DFT results

At the DFT-LDA level, AlIn3Ga6P10 in P1 (remark: doubtful: it includes the strain energy of another functional's geometry) shows an alloy formation enthalpy from the Imm2 parent compounds In2Ga3P5 and Al2Ga3P5 of -0.119 meV/atom.
At the GGA-PBEsol level, Pd substituting for Be in orthorhombic BeSiN2 in Pna21 (1 in 8) shows an energy of substitution of 6.64 eV.
At the GGA-PBEsol level, neutral antisite Ga on the Ru sublattice (Ga_Ru) in TaMnRuGa in F-43m (32-atom cell) shows a density of states within about 0.4 eV of the Fermi energy of 0.837 states/eV per atom, a spin polarization near EF of -38.17 %, a total spin moment per cell of 4.306 Bohr magnetons and a highest spin moment of any atom of 0.693 Bohr magnetons.
At the HSE level, Al substituting for Ta in β-TaNO in P21/c (1 in 8) shows a calculated widest band gap in the vicinity of the Fermi level of 2.624 eV and a calculated energy gap between occupied and unoccupied states of 2.624 eV. In the lab, undoped TaNO (P21/c) shows a band gap of 2.5 eV.
According to GGA-PBEsol, FeCo2Pt in I-4m2 (remark: without LO-TO splitting) has a highest phonon wavenumber at q = 0 (without LO–TO splitting) of 249 cm-1.
At the r²SCAN level, HfNi2Si2 in I4/mmm shows a lattice parameter a of 3.723 angstrom and a c-axis lattice parameter of 9.629 angstrom.
At the SOGGA level, Cs2K2CdP2 in R-3m shows an electron effective mass m* of 0.29 m_e.
At the GGA-PBEsol level, the In4GeS3(100) surface in Pmmn (13.9 Å film) shows a WF of 3.99 eV.